DFT results

We ran PBEsol on HSE06 geometries on the Ti_{Si}-As_{Si} complex in 4H-silicon carbide (4H polytype, charge 0, spin 1/2, on the hexagonal site of Si and the quasi-cubic site of Si, about Cs symmetry) and found that its summed spin population Σρ(As) is 0.03 electrons, its summed spin population Σρ(C) is 0.17 electrons, its summed spin population Σρ(Si) is 0.19 electrons and its summed spin population Σρ(Ti) is 0.61 electrons.